harmonic transition-state theory on r2SCAN+rVV10//rev-vdW-DF2 gives the dissociation of adsorbed CH3CC into adsorbed CH2CC and H on Mo(111) (remark: the same calculation in rev-vdW-DF2 missed its lab check on barriers) a log10 of the rate constant of the forward reaction in s⁻¹ at 200 °C of 9.2, a log10 of the rate constant of the forward reaction in s⁻¹ at 300 °C of 9.8, a log10 of the rate constant of the forward reaction in s⁻¹ at 400 °C of 10.2 and a lg(k_rev/s⁻¹) at 300 °C, site-normalised, unit coverages of 5.2.
r²SCAN predicts that aluminum-doped silicon (Fd-3m) with a substitutional dopant concentration of 3.9×10²⁰ cm⁻³ (0.781 at.%) (periodically doped with neutral impurities, r2SCAN cell parameters from before doping, excluding SOC) (remark: the same calculation in HSE06 missed its lab check) has a hole Drude effective mass of 0.360 m0 and an unscreened plasma frequency of 1.22 eV.
rev-vdW-DF2 on r2SCAN+rVV10 geometries gives the reaction Si-N + HBr → Si-Br + H-N of one molecule with one Si-N bond in amorphous SiCN:H with a hydrogen content of 39 at.% (simulation cell Si36N22C28H54) (N bound to 3 Si is displaced from Si with 1 N and 3 C ligands, at a single representative 1.77 Å bond forming Si–N–Si angles of 113° and 119°) (remark: the same calculation in r2SCAN+rVV10 missed its lab check on reaction energies; the glass is a bond-switching model) a reaction energy relative to the gas-phase molecule and the pristine glass (negative = exothermic) of 0.72 eV.
RPBE on r2SCAN geometries predicts that Mo dissolved in Ti (titanium) in P63/mmc (remark: the same calculation in r2SCAN missed its lab check on differences between solutes; this route is in doubt) has an equilibrium activation enthalpy of vacancy-assisted diffusion, with its most stable site as the zero of energy of 2.35 eV.
r2SCAN+rVV10//rev-vdW-DF2 gives adsorbed RuO3 on Ru(0001) (remark: the same calculation in rev-vdW-DF2 missed its lab check) an adsorption energy E_ads (negative = bound) of -5.59 eV and a formation energy E_f with respect to solid ruthenium and gaseous H2O and H2 of 1.11 eV.
LC-ωPBE-D3(BJ)/SMD//B3LYP-D4 predicts that acid hydrolysis of the Si–O bond in Si(OH)3-OTi(OH)3 (titanium silicate cluster model) with H3O⁺ in aqueous solution (3 additional explicit water molecules, 1 M etchant, associative mechanism) (remark: this method missed its lab check; the metal has fewer neighbors than in many solids, so may react far more easily than its film; the metal may hold too few waters; forms with a further bridge, which can be much lower, were left out) has a Gibbs free energy barrier at 25 °C (largest rise from the reactants or any preceding minimum) of 68.9 kJ mol⁻¹ and a common logarithm of the transition-state theory (TST) rate per bond per second in 1 molar etchant at 25 °C of 0.7.
GGA-PBEsol gives wurtzite AlN co-doped with Ca (16.7% of cation sites) and Ti (16.7% of cation sites) (0 GPa, one Al32Ca8Ti8N48 quasirandom supercell, lowest of the unconstrained ferroelectric switching paths found, 48 formula units) (remark: not checked against measurements) an energy barrier to polarisation reversal, ΔE_b of 56.1 meV per formula unit.
PBEsol on HSE06 geometries gives the B-F pair (B_C–F_i) in 4H-carborundum (4H polytype, charge +1, spin 1/2, on the quasi-cubic site of C, about Cs symmetry, nucleus: Si with 1 F at 1.68 Å and 3 C at 1.82 to 1.84 Å, 2.96 Å from the atom with the most spin) a net spin within the atom's Voronoi cell of 0.004 electrons.
detailed balance with unit sticking on r2SCAN+rVV10//rev-vdW-DF2 gives an AlBrI2 adsorbate on γ-phase TiAl(110) with Al termination (remark: the same calculation in rev-vdW-DF2 missed its lab check on binding energies; some starts fell apart, so it may be short-lived; the slab's lower magnetic state isn't used) a common logarithm of the desorption rate coefficient k_des in s⁻¹ at 200 °C of -6.9, a common logarithm of the desorption rate coefficient k_des in s⁻¹ at 300 °C of -2.7 and a common logarithm of the desorption rate coefficient k_des in s⁻¹ at 400 °C of 0.2.
CCSD(T)//ωB97X-D3(BJ) gives the gas-phase protolysis MoO2Cl2 + HN(CH3)2 → MoO2(N(CH3)2)Cl + HCl (remark: the same calculation in ωB97M-V missed its lab check on transition metals' reaction enthalpies) an enthalpy of reaction at 298 K of 4.5 kJ mol⁻¹.
harmonic transition-state theory on optB88-vdW//rev-vdW-DF2 gives the formation of Mo(CO)2* and NH2* from Mo(NH2)(CO)2* on the Mo/N-terminated (001) facet of β-phase Mo2N (remark: the same calculation in rev-vdW-DF2 missed its lab check on barriers; the surface itself rearranges) a log10 of the rate constant of the forward reaction in s⁻¹ at 200 °C of -1.6, a log10 of the rate constant of the forward reaction in s⁻¹ at 300 °C of 0.9, a log10 of the rate constant of the forward reaction in s⁻¹ at 400 °C of 2.7 and a lg(k_rev/s⁻¹) at 300 °C, site-normalised, unit coverages of 4.3.
DLPNO-CCSD(T)/CBS//B3LYP-D4 plus ωB97M-V/SMD solvation with no outer waters predicts that the formation of dissolved [Zn(SO3)(H2O)5] from [Zn(H2O)6]²⁺ and SO3²⁻ in water with release of H2O (ligand, in any protonation state: sulfite) (remark: the same calculation in ωB97M-V/SMD missed its lab check; the method's mean absolute error on like measurements is 9.5 log units) has a base-10 logarithm of the binding constant K at 25 °C of 15.1.